{"formula": "atomic H adsorbed on Ru(0001) precovered with 1.3 dmbd per nm²", "case": "1.59 nm² cell, dmbd: 2,3-dimethylbutadiene", "xc": "optB88-vdW//rev-vdW-DF2", "remark": "the same calculation in rev-vdW-DF2 missed its lab check on clean surfaces; the clean surface's cell may differ in width", "ΔE_ads relative to the clean surface (positive = weaker adsorption) [eV]": 0.09}
{"formula": "rutile-type TiO2 with 1 substitutional Al on the Ti sublattice and 1 interstitial H per 8-formula-unit cell", "case": "most favorable arrangement found, P1 symmetry, no external stress", "xc": "r2SCAN+rVV10", "remark": "not checked against measurements", "effective coordination number (ECoN) of Ti": 5.7, "greatest distance of any Ti atom from its ideal site [Å]": 0.23, "greatest distance of any O atom from its ideal site [Å]": 0.22, "average H bond length [Å]": 0.979, "shortest H bond length [Å]": 0.979, "effective coordination number (ECoN) of H": 1}
{"formula": "gas-phase electron-impact dissociative ionization e + CF3OH → CF3⁺ + OH + 2e", "case": "parent molecule: trifluoromethanol", "xc": "B2GP-PLYP-D3(BJ)//ωB97X-D3(BJ)", "remark": "this method's mean absolute error is over its lab check's limit", "Eth (thermochemical, 0 K) [eV]": 13.81}
{"formula": "amorphous InGaZnO4 (cooled at 270 K/ps)", "case": "O atom (bonded to 2 In and 1 Ga; 3.37 Å from the defect) at interstitial H (charge -1; as H on metal; nearest metals Zn at 1.6 Å, In at 1.8 Å, Zn at 3.0 Å, Ga at 3.2 Å and In at 3.3 Å)", "xc": "r²SCAN", "remark": "not checked against measurements; a learned potential made the glass; usually not the lowest form at this charge; includes a lasting rearrangement of the glass; without the cell's charged background, about 0.2 eV higher per unit of positive charge; with the core hole its sign may differ", "initial-state ΔBE(O 1s) vs. the O mean in the defect-free film [eV]": -0.05, "initial-state O 1s core-level shift (CLS) from the same atom's binding energy in the pristine structure [eV]": 0.19}
{"formula": "the reaction Zn(C2H5)2F* + MoO2F* → MoO2(C2H5)F* + Zn(C2H5)F* on Mo(110)", "xc": "optB88-vdW//rev-vdW-DF2", "remark": "this method puts whole depositions too far uphill; a bond is so stretched that an adsorbate may be little more than its pieces", "reaction energy for separately adsorbed reactants and products [eV]": -0.10}
{"formula": "cubic gallium arsenide", "case": "Bi_Ga center, each chemical potential set to the energy per atom of the pure element", "xc": "r2SCAN with HSE06 band edges", "remark": "not checked against measurements", "formation energy for EF in the middle of the band gap [eV]": 2.57, "defect charge state q (EF at midgap) [e]": 1}
{"formula": "AlClF2 adsorbed on Al/Rh-terminated RhAl(110)", "xc": "detailed balance with unit sticking on r2SCAN+rVV10//rev-vdW-DF2", "remark": "the same calculation in rev-vdW-DF2 missed its lab check on binding energies; some starts fell apart, so it may be short-lived", "log10(k_des/s⁻¹) at 200 °C": -6.6, "log10(k_des/s⁻¹) at 300 °C": -2.5, "log10(k_des/s⁻¹) at 400 °C": 0.3}
{"formula": "cobalt (Co)", "sg": "P63/mmc, no. 194", "case": "randomly distributed Si_Co substitutional defects, 3.1 per 100 host sites, ferromagnetic initial configuration, static lattice, directionally averaged, two-current model", "xc": "LDA + Kubo-Greenwood on PBEsol geometries", "remark": "not checked against measurements; the extrapolation to zero broadening is over 20% unsure; spin mixing could raise it; functionals differ widely on it", "residual (zero-temperature) resistivity [uOhm cm]": 11.8, "residual electrical resistivity normalized by defect concentration [μΩ cm per % of sites]": 3.8}
{"formula": "amorphous indium gallium zinc oxide with an atomic ratio of In:Ga:Zn = 1:3:6", "case": "In atom (neighbours O at 2.03, 2.13, 2.23 and 2.26 Å; nearest metal Zn at 2.82 Å; 2.15 Å from the defect) with the most spin in its sphere at an O vacancy (charge +1; the missing O was bonded to 1 In, 1 Ga and 1 Zn; nearest metals In at 2.1 Å, Ga at 2.2 Å, Zn at 2.4 Å, Zn at 3.2 Å and Ga at 3.2 Å)", "xc": "LAK on r2SCAN geometries", "remark": "not checked against measurements; a learned potential made the glass; it may ionize in a larger cell; the isotropic part lacks core polarization; this form is never the stable one in HSE06", "A_iso(¹¹⁵In) [MHz]": 4657, "weakest principal hyperfine coupling to the indium-115 nucleus [MHz]": 4565, "middle eigenvalue of the In-115 hyperfine matrix (ordered by magnitude) [MHz]": 4567, "¹¹⁵In hyperfine coupling tensor principal component (largest in magnitude) [MHz]": 4840}
{"formula": "amorphous SiOₓ with x = 1.5 (modelled as Si44O66)", "case": "reaction Si-Si + NH3 → Si-NH2 + H-Si of one molecule with one Si-Si bond, at one 2.42 Å bond picked for a low transition state, with the attacked Si bonded to 2 O and 2 Si, and the leaving Si to 2 O and 2 Si at angles of 101°, 105° and 125° to the bond, with the molecule beside it, before it reacts", "xc": "r2SCAN+rVV10", "remark": "the glass is a bond-switching model; other bonds change too", "q_Bader(attacked Si) [e]": 1.65, "Bader charge q(Si) of the leaving atom [e]": 2.15, "net Bader charge on the reacting molecule's N [e]": -1.30, "Bader charge on the transferred H atom [e]": 0.46}
{"formula": "lithium tantalate (LiTaO3)", "sg": "R3c, no. 161", "case": "LiNbO3-type, uniaxial tension along [2-1-13], other stress components relaxed", "xc": "GGA-PBEsol", "remark": "not checked against measurements", "ε_eng at peak tensile stress [%]": 8.8}
{"formula": "In2O3 with an amorphous structure", "case": "In atom (bonded to 5 O at 2.06 to 2.23 Å), quenched, defect-free, sample ID 4", "xc": "HSE06 on r2SCAN geometries", "remark": "such values missed their lab check, which had only other elements; a learned potential made the glass", "QCC C_Q for In-115 [MHz]": 131}